Computed values

According to PET-MAD-S 1.6 (machine-learned potential), HfNb2Mo (Immm) has a bulk elastic modulus of 138 GPa.
At the SOGGA level, Zn3AuCdRh (I4/mmm, No. 139) shows a N(E) within ~0.4 eV of EF of 0.285 states/eV per atom and an E_mix (ref. RhAu2Zn3 and RhCd2Zn3, both P4/mmm) of -20.30 meV/atom.
At the PET-OMat-S (machine-learned potential) level, Al4AsSb3 (Pmm2) shows a Debye temperature from elastic constants of 297.8 K.
According to Stillinger-Weber (force field), Zn4HgTe5 (R3m, No. 160) has a V/N of 29 Å³/atom.